Computed values

Q: What does DFT-HSE06 give for a substitutional F impurity at the O site neighboring a substitutional Zr impurity at the Si site in low quartz (silicon(IV) oxide) (charge 0, spin 1/2, about C1 symmetry, nucleus: O with 1 Si at 1.60 Å and 1 Zr at 1.93 Å, 1.93 Å from the atom with the most spin) (remark: this charge is never the stable one)?
A: The isotropic part of the ¹⁷O hyperfine tensor is 3.56 MHz, the ¹⁷O anisotropic hfi parameter (A∥ − a)/2 is -0.98 MHz, the e²qQ/h for ¹⁷O is -2.33 MHz, the electric field gradient asymmetry parameter is 0.16, the local spin population from Voronoi analysis is 0.020 electrons and the local p-channel spin population (PAW-sphere projection) is -0.006 electrons.

Task: estimate the HSE06 on r²SCAN geometries result for an O atom (bonded to 2 Ga and 1 Zn; 2.98 Å from the defect) at an O vacancy holding one H (charge +1; as H on metal; the missing O was bonded to 3 Ga; nearest metals Ga at 1.7 Å, Ga at 2.1 Å, Ga at 3.0 Å, Ga at 3.0 Å and Zn at 3.1 Å) in amorphous Ga-Zn mixed oxide with a molar Ga-to-Zn ratio of 2:1 (remark: such values missed their lab check; a learned potential made the glass).
Answer: ¹⁷O QCC (C_Q) 4.20 MHz